[r²SCAN+rVV10//rev-vdW-DF2] AlH2Cl* → AlH2* + Cl* on the Al-terminated Ni2Al3(10-11) surface (remark: this method puts whole depositions too far uphill): reaction energy with each species adsorbed separately = -0.18 eV
[optB88-vdW//rev-vdW-DF2] the reaction Al(C2H5)2* → Al(C2H5)* + C2H5* on Al-terminated NiAl(100) (remark: this method puts whole depositions too far uphill): reaction energy with each species adsorbed separately = -0.87 eV
[ωB97M-V//r²SCAN+rVV10 with a CCSD(T) cluster correction] amorphous SiO2 with an OH coverage of 4.1 nm⁻², etch step (*O)2SiF(OH) + HF(g) + NH3(g) → (*O)2SiF2 + H2O(g) + NH3(g) (HF replacing OH, with NH3 as the proton's relay), starting geometry around one Si atom: Si-F bond of 1.59 Å, Si-O bonds of 1.59, 1.61 and 1.63 Å, in a cell of 1.45 nm² (remark: not checked against measurements; one patch of a glass that a learned potential made; one site of one small amorphous model; the reference surface relaxed to a lower form; the surface is metastable, as it has a lower form): reaction energy at infinite separation of both reactants and products = -0.28 eV
[rev-vdW-DF2] reaction Al(CH3)2(Cp)* → Al(CH3)(Cp)* + CH3* on Al-terminated D023-ZrAl3(110) (remark: this method puts whole depositions too far uphill): reaction energy with each species adsorbed separately = -0.05 eV
[r²SCAN+rVV10//rev-vdW-DF2] the reaction SiBr3* → SiBr2* + Br* on Si-terminated HfSi(210) (axes b < c < a) (remark: not checked against measurements): reaction energy with each species adsorbed separately = -0.38 eV
[r²SCAN+rVV10//rev-vdW-DF2] Co(CH2CHCH2)(CO)2* → Co(CO)2* + CH2CHCH2* on Co/Si-terminated CoSi2(110) (remark: this method puts whole depositions too far uphill): reaction energy with each species adsorbed separately = -0.36 eV
[rev-vdW-DF2] bond-breaking step that turns adsorbed AlH(CH3)Cl into adsorbed AlH(CH3) plus chlorine adatom on Al/Ru-terminated RuAl(110) (remark: this method puts whole depositions too far uphill): reaction energy with each species adsorbed separately = -0.16 eV
[optB88-vdW//rev-vdW-DF2] Ir(100)-mediated cleavage of adsorbed cyclo[CH(O)CHCHCHCH] into surface-bound C5H5 and O fragments (remark: not checked against measurements): reaction energy with each species adsorbed separately = -0.76 eV